Simulation summary

When rhombohedral Sr2Pd5Au12 in R-3m is calculated with r²SCAN, the L* is 78, the colour parameter a* is 1, the b* value is 3 and the colour coordinate C* (CIELAB) is 3.
We ran HSE on RaHf(BO3)2 in R-3c and found that its theoretical electronic band gap is 6.06 eV.
We ran r²SCAN on tetragonal ZrCoPt2 in P4/mmm and found that its nearest-neighbour Pt–Pt distance is 2.79 angstrom and its shortest Zr–Co distance is 2.79 angstrom.
When trigonal Hf4As3P in P-3m1 is calculated with r²SCAN, the Im ε_inter at ħω = 0.5 eV is 49, the Im ε_inter at ħω = 0.75 eV is 40, the Im ε_inter at ħω = 1 eV is 35, the Im ε_inter at ħω = 1.25 eV is 29, the Im ε_inter at ħω = 1.5 eV is 26 and the Im ε_inter at ħω = 2 eV is 19.
We ran r²SCAN on trigonal CoNiAs2 in P-3m1 and found that its abs(CQ) for Ni is 7.83 MHz, its highest NQR transition frequency for Ni is 3.91 MHz, its principal component of the electric field gradient at the arsenic site is 5.90 ×10²¹ V/m², its EFG asymmetry parameter η at the As site is 0.06, its abs(CQ) for As is 44.4 MHz and its highest NQR transition frequency for As is 22.2 MHz.
We ran r2SCAN+U+rVV10 on Cu2FeI4 in I-42m and found that its shortest Cu–I distance is 2.60 angstrom and its shortest Fe–I distance is 2.66 angstrom.
We ran r²SCAN on Ca2ZrS4 in Pbam and found that its electron effective mass along the c axis is 0.34 m_e, its effective electron mass in the a direction is 1.4 m_e and its conduction-band effective mass along b is 8.5 m_e.
When orthorhombic Rb2Ga2P2S9 in Pmn21 is calculated with r2SCAN+rVV10 shifted to the HSE06 gap, the index of refraction along a at a wavelength of 589 nm is 2.13, the n (E ∥ b, λ = 589 nm) is 2.18 and the index of refraction for c-polarized light (589 nm) is 2.19.
We ran r2SCAN+rVV10 on rhombohedral La8PdAs3Te4 in R-3m and found that its mean atoms-in-molecules (AIM) basin volume for La is 23.9 Å³, its mean atoms-in-molecules (AIM) basin volume for Pd is 35.4 Å³, its mean atoms-in-molecules (AIM) basin volume for As is 35.7 Å³ and its mean atoms-in-molecules (AIM) basin volume for Te is 42.4 Å³.
When triclinic Co2GeO3 in P-1 is calculated with r2SCAN+U, the band-gap shift per unit pressure is -7.9 meV/GPa, the theoretical band gap volume deformation potential is 0.51 eV, the theoretical V(∂Eg^dir/∂V) is -0.17 eV, the log-log slope of magnetic moment versus volume is 0.05 and the K is 64.9 GPa.
We ran r²SCAN on monoclinic Sc8ZnGa2 in C2/m and found that its largest local spin moment inside an integration sphere is 0.25 Bohr magnetons.
When monoclinic K2CeAg2Se4 in C2/m is calculated with r2SCAN+rVV10 shifted to the HSE06 gap, the theoretical absorption onset relative to the band gap is 0.32 eV, the direct absorption onset at α = 10 μm⁻¹ is 2.01 eV, the direct absorption coefficient at 589 nm is 14 per μm and the theoretical maximum power conversion efficiency of a 0.5 μm thick solar cell from direct absorption is 20.4 %.
When monoclinic Ni3RhGe4 in Pm is calculated with r²SCAN, the formation energy per atom is -0.34 eV/atom.
We ran r²SCAN on tetragonal TiSb2 in I4/mcm and found that its N(EF) is 0.18 per eV per atom.
We ran r²SCAN on rhombohedral GaCr3TiSe8 in R3m and found that its bulk elastic modulus is 57 GPa.
We ran r2SCAN+U on LiNiAmF6 in P-31c and found that its total magnetic moment per atom is 0.44 μ_B/atom.
When the 119Sn Mössbauer spectrum of La2MgSn in Fm-3m is calculated with r²SCAN, the Sn Mössbauer shift δ (w.r.t. CaSnO3 or SnO2) is 2.00 mm/s and the Sn Mössbauer ΔEQ is 0.00 mm/s.
We ran r²SCAN on Ba2Cu2AlF11 in P32 and found that its ΔE to next VB (same spin) is 0.03 eV and its splitting between the highest spin-up and highest spin-down valence states is 0.01 eV.
When triclinic C21H24O11 in P1 is calculated with HSE, the theoretical electronic band gap is 4.45 eV.
We ran r²SCAN on Ru2TiAl in P4/mmm and found that its mean atoms-in-molecules (AIM) basin volume for Ru is 20.5 Å³, its mean atoms-in-molecules (AIM) basin volume for Ti is 8.8 Å³ and its mean atoms-in-molecules (AIM) basin volume for Al is 5.6 Å³.
We ran r²SCAN on orthorhombic BaAl2 in Imma and found that its N(EF) is 0.11 per eV per atom.
We ran r²SCAN on LiLa3SnS7 in P63 and found that its volume is 23.5 Å³/atom.
We ran r2SCAN+rVV10 on C7H4F2O2 in P21/c and found that its shortest H–O distance is 1.02 angstrom, its shortest C–H distance is 1.08 angstrom, its shortest C–O distance is 1.23 angstrom, its shortest C–F distance is 1.33 angstrom and its nearest-neighbour C–C distance is 1.38 angstrom.
We ran r²SCAN on hexagonal Ca4Zn3F14 in P-62m and found that its shortest Zn–F distance is 1.94 angstrom and its shortest Ca–F distance is 2.33 angstrom.